Simulation summary

[TASK on r²SCAN geometries] β-Ga2O3:Nb (C2/m, [Nb] = 9.5×10²⁰ cm⁻³, on 2.5% of Ga sites), r2SCAN cell dimensions of the dopant-free crystal, periodic neutral dopants on 6-coordinate sites with O ligands, local point group m, spin-orbit effects excluded (remark: not checked against measurements; its carriers are neither clearly free nor bound): supercell magnetic moment per dopant atom = 1.67 μ_B, local magnetic moment of Nb = 1.31 μ_B, magnetization on the sites adjacent to Nb = -0.09 μ_B